DFT results

derived from AMSET without the carriers' screening of phonons (r²SCAN's bands fitted to HSE06's, with spin-orbit coupling), and from the phonons' Boltzmann equation (r²SCAN+rVV10) run on La3AgSnS7 (P63) finished: peak n-type ZT at 900 K with the lattice thermal conductivity scaled from 300 K = 0.406
HSE06 hybrid DFT run on ZnGaPS (R3m, rhombohedral) finished: calculated VBM–CBM gap = 2.77 eV
r²SCAN+U run on Li4Fe(P3O9)2·4H2O (P-1, triclinic) finished: cell volume per atom = 10.6 A^3/atom
r²SCAN+rVV10 run on zirconium silicide (Zr2Si) (I4/mcm, tetragonal), (3 3 2) facet finished: workfunction = 3.99 eV